amorphous In-Ga-Zn-O (In:Ga:Zn = 2:3:1), O atom (bonded to 2 In and 2 Zn at 1.96 to 2.20 Å), pristine structure from quench run 1 | r²SCAN (remark: such values missed their lab check; a learned potential made the glass) | ¹⁷O QCC (C_Q) -1.96 MHz | EFG asymmetry parameter η 0.46
Ti(CH3CH(CH3)O)3N adsorbed on N/Ti-terminated TiN(100) | rev-vdW-DF2 | Bader charge on the adsorbate (net) -1.32 e | ΔΦ upon adsorption (1 adsorbate per 1.34 nm²) -0.06 eV | highest harmonic vibrational frequency of the adsorbate 3021 cm-1
3C-SiC (No. 216), substitutional Sr impurity at the C site (Sr_C), charge state +4 | PBEsol (remark: from a small supercell, whose images affect the defect strongly; rough, as an atom is too loosely held to be harmonic) | isotropic on-site force constant of Sr 6.3 eV/Å²
the asymmetric 24.2° tilt grain boundary about [0001], (8 -9 1 0)/(2 -1 -1 0) in hcp Ru | PBEsol + Landauer transport (remark: the same calculation in r2SCAN missed its lab check) | RA product 0.753 fΩ m² | electron reflection coefficient R (mean), (8 9̄ 1 0) side incidence 50.6 % | electron reflection coefficient R (mean), (2 1̄ 1̄ 0) side incidence 53.3 % | areal Landauer conductance 0.6896 ×10¹⁵ S/m²